Compound & Symmetry & System & Functional & Result \\
\hline
V2Ru & - & (0001) film, about 13 Å thick ({111} on the underlying cubic axes), with Nb for the outermost V & vdW-DF3-opt2 & electronic density of states near the Fermi level (within about 0.2 eV) 0.835 states/eV per atom \\
IrRhZnAl & No. 216 & (110) surface, 10.5 Å slab & OFR2 & electronic density of states near the Fermi level (within about 0.2 eV) 0.398 states/eV per atom \\
V4AgTe8 & No. 216 & (001) surface, 16.3 Å slab & DFT-r2SCAN & electronic density of states near the Fermi level (within about 0.2 eV) 0.444 states/eV per atom; spin polarization near the Fermi level 13.57 %; highest spin moment of any atom 2.029 μ_B \\
PtAg3 & I4/mmm & - & vdW-DF3-opt1 & electronic density of states near the Fermi level (within about 0.2 eV) 0.295 states/eV per atom; average vF 9.197 10⁵ m/s \\